DFT results

At the DFT (r2SCAN) level, Pd4PtCu5 [P4/mmm] shows an average interband ε₂ between 800 and 2500 nm of 25. At the DFT (r2SCAN) level, CsNa2Hg2F7 [I4/mmm] shows a DOS effective mass m_d* of the conduction band of 0.48 mₑ, a conduction band effective density of states N_c at 300 K of 8.3e+18 cm⁻³, an E_CB2 − E_CB1 of 1.51 eV, a hole effective mass m_h* of 0.91 mₑ, a DOS effective mass m*_DOS (holes) of 3.1 mₑ and a N_V (300 K) of 1.4e+20 cm⁻³. At the r²SCAN+U level, Tl₂CuCo₃F₁₂ (thallium copper cobalt fluoride) [P1] shows a 3d-projected electron count per Co site in the occupied bands of 6.8, an occupied Co 3d band center relative to the valence band maximum of -4.63 eV, a 2p-projected electron count per F site in the occupied bands of 5.7 and an occupied F 2p band center relative to the valence band maximum of -4.12 eV. At the DFT (r2SCAN) level, MoCrB₂ (molybdenum chromium boride) [I4₁md] shows a calculated VBM–CBM gap of 0.00 eV. According to DFT (r2SCAN), CaTi₂O₅ (calcium titanium oxide) [Pbam] has a shear modulus of 69.3 GPa, an E of 179 GPa, a Poisson ratio of 0.29, a theoretical density of 3.80 g/cm^3, a bulk modulus under hydrostatic loading of 137 GPa and a universal anisotropy index A^U of 0.40. According to r²SCAN+U, Rb₅Pu₃O₁₂ (rubidium plutonium oxide) [P6̄2m] has a magnetic polarization J of 0.15 T and a spin polarization ratio at the Fermi level of 100 %. According to DFT (r2SCAN), ordered TiNiCuGa₀.₅Al₀.₅ [P4̄m2] has a R at λ = 450 nm of 43 %, a R at λ = 550 nm of 45 %, a R at λ = 633 nm of 41 % and a R at λ = 650 nm of 42 %. At the r²SCAN+U level, barium cuprate (BaCuO₂) [P6₃/mmc] shows a largest on-site spin moment (sphere-integrated) of 0.44 Bohr magnetons. At the DFT (r2SCAN) level, Ba₄GeSb [Pnma] shows a Ba 5d partial density of states at the Fermi level per eV per Ba atom of 0.14, a Ge 4s partial density of states at the Fermi level per eV per Ge atom of 0.004, a Ge 4p partial density of states at the Fermi level per eV per Ge atom of 0.094, a Sb 5s partial density of states at the Fermi level per eV per Sb atom of 0.005 and a Sb 5p partial density of states at the Fermi level per eV per Sb atom of 0.020. According to r²SCAN+rVV10, YTe2Se [Cmcm] has a single-crystal elastic constant C44 of 15.3 GPa, a single-crystal elastic constant C55 of 56.6 GPa and a single-crystal elastic constant C66 of 16.3 GPa. According to hybrid DFT (HSE06), Y3Al3Cr2O12 [Ia-3d] has a calculated VBM–CBM gap of 4.97 eV. At the DFT (r2SCAN) level, Sc₅Pt₆In intermetallic [Immm] shows a R at λ = 450 nm of 27 %, a R at λ = 550 nm of 49 %, a R at λ = 633 nm of 62 % and a R at λ = 650 nm of 64 %. At the DFT (r2SCAN) level, SrSn(AsO4)2 [C2/m] shows a single-crystal elastic constant C11 of 83.2 GPa, a single-crystal elastic constant C12 of 41.9 GPa, a single-crystal elastic constant C13 of 27.5 GPa, a single-crystal elastic constant C22 of 197 GPa, a single-crystal elastic constant C23 of 55.3 GPa and a single-crystal elastic constant C33 of 112 GPa. At the DFT (r2SCAN) level, CaLaIn intermetallic [P6₃/mmc] shows a minimum lanthanum–indium bond distance d_min of 3.24 Å and a nearest-neighbour spacing d(Ca–Ca) of 3.55 Å. At the DFT (r2SCAN) level, Sc₃CoAg₂ intermetallic [Cmmm] shows a single-crystal elastic constant C44 of 46.7 GPa, a single-crystal elastic constant C55 of 45.7 GPa and a single-crystal elastic constant C66 of 29.5 GPa. At the hybrid DFT (HSE06) level, Sr₂MnSnSe₅ (strontium manganese tin selenide) [Cmc2₁] shows a calculated VBM–CBM gap of 0.71 eV. According to DFT (r2SCAN), SrCaAg2 [Pmma] has a real part of the dielectric constant at a wavelength of 633 nm of -9.2 and a dielectric loss factor ε″ at 633 nm wavelength of 10. At the r²SCAN + SOC level, Cu₃VTe₂S₂ [Cmm2] shows a spin splitting ΔE_VB of 8 meV, a valence-band spin-splitting constant of 0.24 eV Å and a conduction band spin-splitting energy of 0.00 meV. According to DFT (r2SCAN), Ba2Pd3Ga2 [C2/m] has a R at λ = 450 nm of 44 %, a R at λ = 550 nm of 45 %, a R at λ = 633 nm of 49 % and a R at λ = 650 nm of 50 %. According to r²SCAN+rVV10, Sr8Sb4OF2 [I4/mmm] has a single-crystal elastic constant C11 of 89.9 GPa, a single-crystal elastic constant C12 of 28.0 GPa, a single-crystal elastic constant C13 of 21.2 GPa, a single-crystal elastic constant C33 of 99.1 GPa, a single-crystal elastic constant C44 of 23.5 GPa and a single-crystal elastic constant C66 of 38.0 GPa. According to r²SCAN+rVV10, LiTl₂LuBr₆ (lithium thallium lutetium bromide) [P2₁/c] has a minimum lithium–bromine bond distance d_min of 2.71 Å, a minimum lutetium–bromine bond distance d_min of 2.73 Å and a minimum thallium–bromine bond distance d_min of 3.31 Å. According to r²SCAN+rVV10, C₁₃H₁₇BrO₅S [P2₁] has a valence-band separation E_v1 − E_v2 of 0.06 eV. According to DFT (r2SCAN), Bi₁₂TiO₂₀ (bismuth titanium oxide) [I23] has a main component V_zz of the EFG tensor at Bi of -63.0 ×10²¹ V/m², an EFG asymmetry (Bi) of 0.17, a magnitude of the Bi quadrupole coupling constant of 643 MHz, a highest-frequency Bi NQR line of 107 MHz and a main component V_zz of the EFG tensor at Ti of 0.00 ×10²¹ V/m². At the DFT (r2SCAN) level, Y₃Co₂Sn₃ intermetallic [Cmcm] shows a 5p-projected electron count per Sn site in the occupied bands of 3.1 and an occupied Sn 5p band center relative to the Fermi level of -2.58 eV.